Calculated properties

ScHf2N3 (space group I4/mmm), spin-orbit: if heavy by Ziman's formula (on r2SCAN's electron-phonon coupling, with PBEsol's spin-orbit correction) => r2SCAN phonon-limited temperature coefficient of resistivity α at 300 K with any correction for spin-orbit coupling 0.445 % per K
Cu3TeS2 (space group Imm2), (101) surface plane by r2SCAN => surface energy σ 0.4 J m-2